Computed values

- cadmium telluride CdTe, hydrogen interstitial, net spin 1 μB at charge 0 and 0 μB at charge -1: DD-r2SCAN (remark: one charge is never the lowest (negative U); one vibration describes it poorly; from an extrapolated curve; such values missed their lab check) HR factor, q = -1, starting at the q = 0 geometry 110
- 4H-SiC in P6$_{3}$mc, arsenic-on-silicon substitution neighboring a hydrogen interstitial, on the hexagonal site of Si, net spin 0 μB at charge +2 and 1 μB at charge +1, in a metastable form at charge +1: HISS (remark: one charge is never the lowest (negative U); the pair isn't bound at some charges; one vibration describes it poorly; such values missed their lab check) HR factor, q = +2, starting at the q = +1 geometry 22, energy of the effective phonon mode at charge +2, 1D configuration coordinate for the +2/+1 transition 137 meV, energy of the effective phonon mode at charge +1, 1D configuration coordinate for the +2/+1 transition 79 meV
- sapphire (Al$_{2}$O$_{3}$), tantalum interstitial, net spin 1 μB at charge +4 and 0 μB at charge +3: DD-r2SCAN (remark: the same atoms are lower as another defect; a lower electronic state was found; an unsure charge correction; one vibration describes it poorly; such values missed their lab check) HR factor, q = +4, starting at the q = +3 geometry 35, energy of the effective phonon mode at charge +4, 1D configuration coordinate for the +4/+3 transition 37 meV, HR factor, q = +3, starting at the q = +4 geometry 44, energy of the effective phonon mode at charge +3, 1D configuration coordinate for the +4/+3 transition 53 meV, free-to-bound emission linewidth at 0 K (electron capture in charge state +4) 0.57 eV, full width at half maximum of the emission band at 0 K for hole capture at charge +3 0.61 eV
- aluminum nitride AlN, native aluminum interstitial, net spin 0 μB at charge +3 and 1 μB at charge +2, in a metastable form at charge +2: HSE06 (remark: one charge is never the lowest (negative U); one vibration describes it poorly; from an extrapolated curve; such values missed their lab check) HR factor, q = +2, starting at the q = +3 geometry 42
- alpha-quartz SiO$_{2}$ in P3$_{2}$21, carbon-on-oxygen substitution neighboring a phosphorus-on-silicon substitution, net spin 1 μB at charge +2 and 2 μB at charge +1, in a metastable form at charge +1: HSE06 (remark: one charge is never the lowest (negative U); it has rearranged away from the named sites; a lower electronic state was found; the pair isn't bound at some charges; one vibration describes it poorly; such values missed their lab check) HR factor, q = +2, starting at the q = +1 geometry 73, energy of the effective phonon mode at charge +2, 1D configuration coordinate for the +2/+1 transition 24 meV, HR factor, q = +1, starting at the q = +2 geometry 160, energy of the effective phonon mode at charge +1, 1D configuration coordinate for the +2/+1 transition 16 meV, full width at half maximum of the emission band at 0 K for hole capture at charge +1 0.52 eV
- monoclinic ZrO2 in P21/c, Au on Zr's site, net spin 1 μB at charge -2 and 0 μB at charge -3, in a metastable form at charge -2: HISS (remark: it has rearranged away from the named sites; one vibration describes it poorly; such values missed their lab check) HR factor, q = -2, starting at the q = -3 geometry 110, energy of the effective phonon mode at charge -2, 1D configuration coordinate for the -2/-3 transition 16 meV, HR factor, q = -3, starting at the q = -2 geometry 89, energy of the effective phonon mode at charge -3, 1D configuration coordinate for the -2/-3 transition 17 meV
- baddeleyite-type HfO$_{2}$, strontium-on-hafnium substitution neighboring a lithium interstitial, net spin 0 μB at charge +1 and 1 μB at charge 0: HSE06 (remark: one charge is never the lowest (negative U); one vibration describes it poorly; from an extrapolated curve; such values missed their lab check) HR factor, q = +1, starting at the q = 0 geometry 41
- gallium nitride GaN, phosphorus-on-nitrogen substitution neighboring a gallium monovacancy, net spin 1 μB at charge 0 and 0 μB at charge -1: HISS (remark: the same atoms are lower as another defect; it has rearranged away from the named sites; one vibration describes it poorly; such values missed their lab check) HR factor, q = 0, starting at the q = -1 geometry 50, energy of the effective phonon mode at charge 0, 1D configuration coordinate for the 0/-1 transition 44 meV, HR factor, q = -1, starting at the q = 0 geometry 33, energy of the effective phonon mode at charge -1, 1D configuration coordinate for the 0/-1 transition 32 meV